1. CdCr2SeS3 (Imm2), (110) slab: r²SCAN specific surface energy 0.7 J/m2
2. Li2Zr2IrPtAlSn (R3m), (0001) slab: r²SCAN (remark: may be polar) specific surface energy 1.6 J/m2
3. LiLaV2O6 (Cmmm), (010) slab: r²SCAN specific surface energy 1.1 J/m2
4. Mn6Zn2CN (P4/mmm), (100) slab: r²SCAN specific surface energy 1.4 J/m2
5. As2Te3 (Cmc2_1), (010) slab: r2SCAN+D4 specific surface energy 0.2 J/m2
6. Co2B (I4/mcm), (111) surface: r²SCAN specific surface energy 2.9 J/m2
7. RuO2 (Pbcn), (110) slab: r²SCAN specific surface energy 1.4 J/m2
8. MnNS (C2/m), (001) surface: r2SCAN+rVV10 specific surface energy 0.1 J/m2
9. Fe7B3 (P6_3mc), (11-21) slab: PBEsol specific surface energy 3.2 J/m2
10. Cs3SrPtBi (Pmn2_1), (011) slab: r²SCAN (remark: may be polar) specific surface energy 0.3 J/m2
11. Mg3Co2Ru (P-3m1), (11-21) slab: r²SCAN specific surface energy 1.1 J/m2
12. TiP-type HfAs (P63/mmc), (20-21) surface: r²SCAN specific surface energy 1.3 J/m2